Calculated properties

C_O + H near the interface of amorphous HfO2 on amorphous In3GaZn2O8, 2.5 Å deep in a-In3GaZn2O8, measured from interface 1 | TASK (remark: one site in one model; shallow levels aren't counted; the passivant doesn't stay bonded at the defect; includes a wider rearrangement of the stack; its depth differs with its charge) | stable charge with the Fermi level at the VBM of amorphous In3GaZn2O8: 7 e | stable charge with the Fermi level at the CBM of amorphous In3GaZn2O8: -1 e